Computed values

compound & space group & case & method & remark & result \\
\hline
Pd₂Al₃ & P-3m1 & D5_13, tensile loading in the [2-1-10] direction under uniaxial stress & RPBE & past the first instability in r2SCAN & true stress at 15% tensile strain 16.3 GPa; true stress at 17.5% tensile strain 17.0 GPa; true stress at 20% tensile strain 17.3 GPa; true stress at 22.5% tensile strain 17.2 GPa; true stress at 25% tensile strain 17.0 GPa \\
carborundum (SiC) & F-43m & uniaxial tension along [100] superimposed on a constant hydrostatic tensile stress of 2 GPa, other stress components relaxed, stress and strain relative to the hydrostatic state & DFT-PBEsol & - & true stress at 30% tensile strain 87.7 GPa; true stress at 32.5% tensile strain 89.1 GPa; true stress at 35% tensile strain 88.7 GPa; true stress at 37.5% tensile strain 86.9 GPa \\
moly disilicide (MoSi₂) & P6₂22 & C40 phase, under uniaxial tensile stress along [2-1-10] & RPBE & treated as a metal, though r2SCAN gives it a small gap & true stress at 1% tensile strain 3.43 GPa; true stress at 2.5% tensile strain 8.04 GPa; true stress at 5% tensile strain 14.5 GPa; true stress at 7.5% tensile strain 19.7 GPa; true stress at 10% tensile strain 23.5 GPa; true stress at 12.5% tensile strain 26.0 GPa \\
ruthenium monosilicide (RuSi) & Pm-3m & relaxed [111] tensile loading at a fixed hydrostatic pressure of 4 GPa, with the pressurized crystal as the stress and strain reference & RPBE & - & true stress at 1% tensile strain 1.95 GPa; true stress at 2.5% tensile strain 4.88 GPa; true stress at 5% tensile strain 9.19 GPa; true stress at 7.5% tensile strain 12.7 GPa \\